First-principles data

Compound	Symmetry	Method	DMFT spectral gap in the paramagnetic state [eV]	Largest instantaneous local magnetic moment along one axis from DMFT [μ_B]	DMFT long-time local moment along one axis in the paramagnetic state, maximum over sites [μ_B]
trigonal Co13Cu5Y6	P-3m1, No. 164	r2SCAN+DMFT at 600 K with a fixed double counting, paramagnetic	0.0	1.48	0.56